According to r2SCAN's bands and phonons, by Fröhlich's formula, MgNH (P4/nmm) has a Fröhlich coupling constant α of the more strongly coupled carrier (r2SCAN phonons) of 2.1.